Relaxed structures from a DFT study of the Ga vacancy at the Ga core of the perfect 60° dislocation in GaAs (F-43m)

They can include metastable forms and reference structures, such as a clean host or a free molecule. Learned potentials proposed many of the starting structures, and made any amorphous part.

The defect in the dipole's cell (As288Ga287, charge -3), relaxed in r2SCAN:
575
Lattice="18.9511 -19.7375 -0.8986 22.6495 19.7375 0.508 0 0 16.0337" pbc="T T T"
As 24.875 -0.403 -0.223
Ga 27.154 0.462 -0.118
As 23.027 -3.699 0.005
Ga 18.339 -2.884 -0.005
Ga 25.336 -2.84 0.019
Ga 23.182 -6.161 0.139
As 16.101 -3.759 0.085
As 20.632 -16.86 0.214
Ga 23.011 -16.025 0.209
As 23.181 -13.557 0.238
As 25.603 -10.27 0.229
Ga 20.917 -9.453 0.223
As 20.873 -6.992 0.161
As 27.956 -6.911 0.205
Ga 16.261 -6.202 0.225
As 30.313 -3.428 0.207
Ga 16.066 -16.058 0.289
As 16.25 -13.597 0.337
Ga 18.553 -12.751 0.273
Ga 25.546 -12.759 0.251
As 18.612 -10.292 0.27
Ga 27.95 -9.422 0.268
Ga 30.294 -5.959 0.272
Ga 14.05 -9.499 0.392
As 14.005 -7.071 0.393
Ga 11.645 -3.02 0.418
As 11.141 -0.644 0.384
As 11.77 -10.318 0.517
Ga 32.82 -2.68 0.516
Ga 9.472 -6.372 0.625
As 7.16 -7.05 0.728
As 9.471 -3.988 0.747
As 40.432 -0.443 0.656
Ga 35.717 0.431 0.782
Ga 5.166 -2.857 0.879
As 33.239 -0.253 0.933
As 36.401 2.845 0.872
Ga 1.192 0.439 1.044
Ga 32.014 3.873 1.023
Ga 34.403 7.002 0.974
As 5.703 -0.438 1.076
Ga 8.13 0.331 1.069
As 8.817 2.745 1.139
As 29.895 2.791 1.082
As 32.102 6.289 1.071
As 11.313 6.007 1.249
Ga 27.561 7.087 1.242
Ga 29.81 10.276 1.167
Ga 11.357 3.455 1.264
As 25.317 6.177 1.344
Ga 13.653 6.93 1.324
As 13.657 9.449 1.274
As 27.514 9.508 1.261
Ga 16.005 10.273 1.346
Ga 25.33 13.588 1.343
Ga 25.485 3.718 1.401
As 18.409 6.148 1.405
Ga 20.721 6.974 1.4
As 20.672 9.438 1.375
Ga 22.978 10.275 1.35
As 23.027 12.735 1.382
As 16.067 12.756 1.354
Ga 18.426 13.556 1.397
As 25.5 16.042 1.423
As 14.448 -0.544 1.545
As 16.256 2.834 1.46
As 23.228 2.857 1.498
Ga 18.565 3.68 1.488
As 18.622 16.016 1.456
Ga 20.991 16.857 1.466
As 21.37 -0.44 1.741
Ga 16.682 0.383 1.665
Ga 23.637 0.41 1.723
As 28.679 -0.128 1.778
As 19.523 -3.718 2.021
As 26.627 -3.626 2.05
Ga 21.802 -2.88 1.979
Ga 14.933 -2.932 2.072
Ga 28.932 -2.572 2.101
Ga 19.514 -16.027 2.227
Ga 22.026 -12.733 2.242
As 22.087 -10.269 2.229
Ga 24.417 -9.442 2.223
As 17.415 -7.021 2.229
As 24.392 -6.97 2.157
Ga 19.694 -6.174 2.157
Ga 26.718 -6.096 2.18
As 17.183 -16.888 2.267
As 19.697 -13.568 2.266
As 29.118 -10.308 2.29
Ga 17.466 -9.471 2.279
As 31.478 -6.875 2.304
Ga 15.14 -12.757 2.354
As 15.183 -10.314 2.38
Ga 12.865 -6.272 2.414
Ga 33.859 -6.11 2.45
As 12.75 -3.856 2.401
Ga 10.626 -9.536 2.541
As 34.022 -3.638 2.486
As 10.609 -7.133 2.6
Ga 36.449 -2.866 2.567
As 36.994 -0.441 2.663
Ga 39.351 0.412 2.66
Ga 6.072 -6.209 2.757
Ga 8.459 -3.095 2.794
As 6.156 -3.775 2.858
Ga 35.354 3.731 2.893
As 2.262 -0.412 3.049
As 33.066 3.007 3.011
Ga 28.84 3.802 3.041
As 35.502 6.17 2.957
As 9.046 -0.727 3.097
Ga 4.639 0.437 3.079
As 5.195 2.866 3.109
Ga 7.645 3.624 3.138
Ga 30.969 7.088 3.08
As 30.955 9.5 3.145
Ga 32.162 0.672 3.161
As 7.755 6.117 3.161
As 28.711 6.242 3.186
Ga 10.136 6.902 3.231
As 12.668 2.707 3.307
As 24.114 9.45 3.346
Ga 12.489 10.339 3.256
Ga 26.394 10.306 3.283
As 26.422 12.744 3.333
Ga 13.147 0.234 3.428
As 26.633 2.878 3.39
Ga 14.992 3.637 3.421
As 14.879 6.123 3.353
As 21.889 6.153 3.408
Ga 17.212 6.964 3.396
Ga 24.174 6.995 3.35
As 17.181 9.441 3.361
Ga 19.512 10.261 3.38
As 19.571 12.727 3.401
Ga 21.899 13.562 3.397
Ga 24.426 16.89 3.443
As 19.776 2.856 3.517
Ga 22.06 3.692 3.483
As 22.093 16.022 3.465
Ga 27.148 0.423 3.577
As 17.907 -0.445 3.718
As 24.871 -0.419 3.742
Ga 20.174 0.407 3.708
As 23.024 -3.704 4.013
Ga 18.341 -2.881 4.004
Ga 25.333 -2.851 3.998
Ga 23.181 -6.163 4.142
As 16.103 -3.755 4.094
As 20.632 -16.859 4.223
Ga 23.011 -16.024 4.218
As 23.182 -13.556 4.246
As 25.608 -10.265 4.236
Ga 20.919 -9.452 4.23
As 20.873 -6.992 4.169
As 27.972 -6.897 4.204
Ga 16.265 -6.197 4.233
As 30.381 -3.397 4.158
Ga 16.089 -16.045 4.284
As 16.261 -13.589 4.34
Ga 25.548 -12.756 4.259
Ga 18.561 -12.746 4.278
As 18.615 -10.289 4.277
Ga 27.956 -9.412 4.273
Ga 30.318 -5.932 4.272
Ga 14.058 -9.487 4.398
As 14.009 -7.062 4.401
Ga 11.643 -3.021 4.426
As 11.139 -0.645 4.394
As 11.778 -10.293 4.524
Ga 32.948 -2.712 4.505
Ga 9.47 -6.376 4.631
As 7.158 -7.057 4.736
As 40.414 -0.433 4.677
Ga 36.016 0.406 4.713
As 9.469 -3.991 4.755
As 33.71 -0.355 4.773
Ga 5.165 -2.856 4.888
As 36.444 2.854 4.857
Ga 32.093 3.98 5.022
Ga 34.421 7.034 4.976
As 5.703 -0.438 5.086
Ga 8.13 0.332 5.079
Ga 1.181 0.44 5.06
As 8.817 2.746 5.148
As 29.861 3.129 5.125
As 32.111 6.37 5.076
Ga 30.492 0.77 5.171
Ga 27.584 7.033 5.213
Ga 29.81 10.267 5.171
Ga 11.357 3.456 5.273
As 11.313 6.008 5.256
As 25.323 6.171 5.346
Ga 13.653 6.931 5.332
As 13.657 9.45 5.281
As 27.524 9.468 5.257
Ga 25.488 3.716 5.37
As 18.41 6.148 5.414
Ga 20.721 6.975 5.407
As 20.671 9.439 5.385
Ga 16.004 10.277 5.357
Ga 22.978 10.275 5.358
As 23.027 12.735 5.392
As 16.062 12.761 5.365
Ga 18.421 13.559 5.409
Ga 25.329 13.591 5.352
As 25.499 16.044 5.433
As 16.257 2.834 5.468
As 23.235 2.856 5.499
Ga 18.566 3.681 5.495
As 18.618 16.021 5.472
Ga 20.987 16.865 5.479
As 14.448 -0.543 5.554
As 21.394 -0.435 5.747
As 28.367 -0.32 5.675
Ga 16.681 0.384 5.674
Ga 23.671 0.413 5.709
As 19.527 -3.714 6.03
As 26.628 -3.638 6.048
Ga 21.807 -2.877 5.985
Ga 14.934 -2.931 6.08
Ga 28.977 -2.703 6.065
Ga 19.518 -16.025 6.237
As 22.09 -10.266 6.236
Ga 24.421 -9.442 6.229
As 17.419 -7.016 6.237
As 24.396 -6.968 6.162
Ga 19.698 -6.169 6.165
Ga 26.726 -6.109 6.181
As 17.187 -16.884 6.275
As 19.7 -13.565 6.274
Ga 22.029 -12.731 6.251
As 29.118 -10.309 6.297
Ga 17.473 -9.464 6.287
As 31.48 -6.878 6.309
Ga 15.158 -12.743 6.359
As 15.191 -10.303 6.387
Ga 12.866 -6.269 6.423
As 12.75 -3.854 6.409
Ga 33.86 -6.119 6.474
As 34.029 -3.648 6.531
Ga 10.63 -9.53 6.552
As 10.61 -7.127 6.609
Ga 36.452 -2.864 6.591
As 37.017 -0.442 6.737
Ga 39.367 0.414 6.717
Ga 32.455 0.646 6.67
Ga 6.071 -6.213 6.764
Ga 8.458 -3.097 6.802
As 6.155 -3.778 6.867
Ga 35.404 3.758 6.875
As 33.13 3.025 6.971
As 35.522 6.191 6.954
As 9.044 -0.728 7.106
As 2.261 -0.41 7.061
Ga 4.638 0.438 7.088
As 5.195 2.866 7.118
Ga 7.644 3.624 7.147
Ga 28.774 3.869 7.149
Ga 30.981 7.107 7.103
As 7.755 6.117 7.169
As 28.71 6.29 7.226
Ga 10.136 6.902 7.239
As 30.956 9.514 7.16
As 12.667 2.707 7.315
Ga 12.489 10.337 7.264
Ga 26.4 10.291 7.275
As 26.424 12.734 7.335
Ga 13.146 0.235 7.436
As 26.6 2.906 7.411
Ga 14.993 3.637 7.429
As 14.879 6.123 7.361
As 21.891 6.152 7.414
Ga 17.212 6.964 7.404
Ga 24.178 6.989 7.355
As 17.181 9.441 7.37
As 24.116 9.445 7.352
Ga 19.512 10.261 7.389
As 19.571 12.727 7.41
Ga 21.899 13.563 7.405
As 19.779 2.855 7.523
Ga 22.064 3.692 7.487
As 22.093 16.023 7.473
Ga 24.425 16.893 7.453
Ga 27.149 0.497 7.633
As 17.912 -0.444 7.723
Ga 20.181 0.406 7.71
As 24.894 -0.417 7.756
As 23.033 -3.699 8.019
Ga 18.342 -2.88 8.012
Ga 25.348 -2.855 8.006
Ga 23.188 -6.161 8.15
As 16.103 -3.754 8.102
As 20.635 -16.858 8.234
Ga 23.012 -16.023 8.228
As 25.606 -10.268 8.244
Ga 20.922 -9.449 8.238
As 20.878 -6.988 8.177
As 27.964 -6.909 8.214
Ga 16.265 -6.197 8.241
As 30.345 -3.422 8.178
Ga 16.093 -16.047 8.291
As 16.262 -13.588 8.349
As 23.182 -13.556 8.255
Ga 25.547 -12.758 8.268
Ga 18.563 -12.745 8.286
As 18.618 -10.287 8.286
Ga 27.954 -9.423 8.282
Ga 30.309 -5.964 8.279
Ga 14.059 -9.488 8.406
As 14.009 -7.063 8.409
Ga 11.644 -3.02 8.434
As 11.137 -0.644 8.403
As 11.778 -10.299 8.532
Ga 32.877 -2.713 8.511
Ga 9.471 -6.374 8.641
As 7.159 -7.051 8.746
As 40.439 -0.441 8.709
As 33.441 -0.283 8.719
Ga 35.861 0.434 8.706
As 9.47 -3.989 8.763
Ga 5.164 -2.857 8.897
As 36.435 2.86 8.859
Ga 32.138 3.94 9.004
Ga 34.43 7.027 8.979
As 5.699 -0.438 9.096
Ga 8.126 0.331 9.088
Ga 1.196 0.441 9.081
As 32.122 6.339 9.079
As 8.815 2.745 9.157
As 29.889 3.125 9.167
Ga 27.567 7.067 9.242
Ga 29.81 10.275 9.186
Ga 11.355 3.456 9.281
As 11.312 6.007 9.265
Ga 13.652 6.929 9.341
As 13.657 9.448 9.29
As 27.518 9.492 9.272
Ga 25.467 3.72 9.417
As 18.411 6.148 9.422
As 25.319 6.173 9.361
Ga 20.722 6.974 9.415
As 20.672 9.438 9.393
Ga 16.006 10.27 9.37
Ga 22.979 10.274 9.365
As 23.026 12.735 9.399
As 16.068 12.752 9.38
Ga 18.426 13.554 9.422
Ga 25.33 13.587 9.355
As 25.498 16.042 9.44
As 16.259 2.834 9.476
As 23.222 2.853 9.513
Ga 18.569 3.681 9.504
As 18.624 16.016 9.488
Ga 20.993 16.86 9.493
As 14.451 -0.543 9.561
Ga 16.685 0.385 9.681
Ga 23.666 0.412 9.72
As 21.393 -0.438 9.753
As 28.282 -0.356 9.766
As 19.529 -3.714 10.037
Ga 21.81 -2.88 9.994
As 26.618 -3.647 10.067
Ga 14.934 -2.93 10.089
Ga 28.972 -2.753 10.119
Ga 30.266 0.916 10.062
Ga 19.514 -16.027 10.245
As 22.088 -10.266 10.246
Ga 24.42 -9.445 10.238
As 17.42 -7.015 10.245
As 24.392 -6.971 10.173
Ga 19.7 -6.169 10.173
Ga 26.724 -6.122 10.194
As 17.18 -16.888 10.283
As 19.697 -13.566 10.284
Ga 22.027 -12.733 10.26
As 29.117 -10.311 10.307
Ga 17.475 -9.463 10.295
As 31.476 -6.879 10.32
Ga 15.163 -12.74 10.369
As 15.192 -10.301 10.396
Ga 12.867 -6.269 10.431
As 12.751 -3.854 10.417
Ga 33.856 -6.112 10.474
As 34.012 -3.631 10.524
Ga 10.632 -9.531 10.56
As 10.611 -7.129 10.618
Ga 36.441 -2.86 10.593
As 36.933 -0.427 10.713
Ga 39.317 0.414 10.703
Ga 6.072 -6.21 10.775
Ga 8.46 -3.096 10.81
Ga 32.551 0.716 10.814
As 6.157 -3.776 10.874
Ga 35.439 3.771 10.889
As 33.151 3.078 11.003
As 35.525 6.201 10.967
As 9.048 -0.727 11.113
As 2.26 -0.413 11.082
Ga 4.638 0.437 11.104
As 5.193 2.866 11.13
Ga 30.992 7.095 11.112
Ga 7.644 3.624 11.156
Ga 28.771 3.903 11.198
As 7.754 6.116 11.178
As 28.706 6.315 11.238
Ga 10.136 6.899 11.248
As 30.961 9.505 11.166
As 12.669 2.707 11.323
Ga 12.489 10.333 11.273
Ga 26.393 10.307 11.29
As 26.423 12.745 11.343
Ga 13.149 0.235 11.443
As 26.604 2.907 11.438
Ga 14.994 3.636 11.437
As 14.88 6.122 11.369
As 21.889 6.15 11.424
Ga 17.213 6.963 11.414
Ga 24.173 6.991 11.372
As 17.182 9.44 11.383
As 24.115 9.447 11.361
Ga 19.513 10.26 11.399
As 19.572 12.726 11.424
Ga 21.901 13.562 11.416
As 19.778 2.853 11.534
Ga 22.061 3.689 11.509
As 22.092 16.022 11.489
Ga 24.425 16.889 11.463
As 17.914 -0.444 11.731
Ga 20.185 0.406 11.723
Ga 27.075 0.489 11.747
As 24.841 -0.429 11.787
As 23.026 -3.703 12.031
Ga 18.342 -2.88 12.02
Ga 25.341 -2.863 12.034
As 16.104 -3.754 12.11
As 20.622 -16.861 12.245
Ga 23.005 -16.026 12.237
Ga 20.92 -9.451 12.248
As 20.874 -6.99 12.187
As 27.959 -6.911 12.228
Ga 16.265 -6.197 12.249
Ga 23.184 -6.165 12.162
As 30.341 -3.428 12.209
Ga 16.094 -16.05 12.303
As 23.178 -13.558 12.264
Ga 25.545 -12.76 12.277
Ga 18.561 -12.747 12.296
As 18.616 -10.289 12.295
As 25.604 -10.27 12.254
Ga 27.952 -9.426 12.293
Ga 30.305 -5.973 12.296
As 16.26 -13.59 12.36
Ga 14.059 -9.489 12.416
As 14.01 -7.063 12.418
Ga 11.645 -3.021 12.443
As 11.141 -0.645 12.408
As 11.778 -10.298 12.542
Ga 32.879 -2.731 12.528
Ga 9.472 -6.375 12.65
As 40.377 -0.43 12.716
Ga 35.866 0.426 12.743
As 7.16 -7.056 12.754
As 9.471 -3.99 12.772
As 33.461 -0.313 12.804
Ga 5.169 -2.857 12.904
As 36.438 2.855 12.877
Ga 34.426 7.027 12.996
As 5.711 -0.439 13.103
Ga 8.134 0.332 13.095
Ga 1.16 0.44 13.087
Ga 32.118 3.942 13.051
As 32.118 6.342 13.099
As 8.819 2.746 13.164
As 29.864 3.164 13.215
Ga 29.813 10.269 13.195
Ga 11.358 3.456 13.289
As 11.314 6.007 13.274
Ga 13.654 6.929 13.349
Ga 27.556 7.08 13.259
As 13.657 9.45 13.299
As 27.515 9.502 13.278
As 18.41 6.145 13.43
As 25.315 6.174 13.373
Ga 20.721 6.972 13.425
As 20.673 9.435 13.4
Ga 16.004 10.28 13.376
Ga 22.979 10.273 13.374
As 23.03 12.732 13.407
As 16.059 12.768 13.389
Ga 18.42 13.564 13.429
Ga 25.331 13.588 13.366
As 25.503 16.041 13.448
As 16.257 2.833 13.484
As 23.231 2.857 13.529
Ga 18.565 3.678 13.513
Ga 25.485 3.719 13.466
As 18.606 16.029 13.499
Ga 20.977 16.865 13.501
As 14.45 -0.544 13.568
Ga 16.683 0.383 13.687
As 21.387 -0.435 13.772
As 28.256 -0.339 13.831
Ga 23.66 0.417 13.769
As 19.526 -3.715 14.046
Ga 21.806 -2.877 14.008
As 26.616 -3.64 14.087
Ga 14.934 -2.931 14.097
Ga 28.971 -2.732 14.149
Ga 24.418 -9.445 14.249
As 24.39 -6.971 14.184
Ga 19.697 -6.17 14.183
Ga 26.72 -6.115 14.209
Ga 30.218 0.964 14.16
As 17.163 -16.891 14.304
Ga 19.503 -16.03 14.259
As 19.692 -13.569 14.294
Ga 22.023 -12.735 14.27
As 22.086 -10.268 14.255
As 29.116 -10.311 14.317
Ga 17.471 -9.465 14.305
As 17.418 -7.017 14.254
As 31.472 -6.879 14.336
Ga 15.157 -12.743 14.38
As 15.189 -10.304 14.406
Ga 12.867 -6.27 14.441
As 12.751 -3.854 14.426
Ga 33.848 -6.101 14.491
Ga 10.633 -9.53 14.572
As 10.613 -7.128 14.627
As 33.99 -3.617 14.561
Ga 36.419 -2.852 14.611
Ga 39.275 0.414 14.737
Ga 6.073 -6.21 14.782
Ga 8.46 -3.095 14.819
As 36.867 -0.415 14.784
As 6.158 -3.776 14.883
Ga 32.498 0.716 14.878
Ga 35.43 3.766 14.907
As 33.151 3.066 15.027
As 35.521 6.195 14.979
As 9.048 -0.727 15.122
As 2.267 -0.415 15.07
Ga 4.643 0.437 15.101
As 5.195 2.866 15.134
Ga 30.984 7.099 15.135
Ga 7.646 3.624 15.163
As 7.755 6.116 15.187
As 28.694 6.345 15.249
As 30.964 9.509 15.178
As 12.668 2.707 15.332
Ga 28.822 3.942 15.324
Ga 10.136 6.9 15.257
Ga 12.488 10.334 15.282
Ga 26.392 10.307 15.303
Ga 14.993 3.636 15.446
As 14.88 6.123 15.378
As 21.888 6.151 15.433
Ga 17.212 6.963 15.42
Ga 24.173 6.995 15.384
As 17.182 9.44 15.385
As 24.113 9.45 15.37
Ga 19.513 10.259 15.404
As 19.574 12.724 15.424
As 26.423 12.745 15.354
Ga 21.902 13.56 15.42
Ga 13.149 0.235 15.451
As 19.774 2.854 15.542
As 26.645 2.896 15.452
Ga 22.058 3.691 15.518
As 22.096 16.019 15.485
Ga 24.428 16.887 15.467
As 17.904 -0.448 15.74
Ga 20.17 0.405 15.732
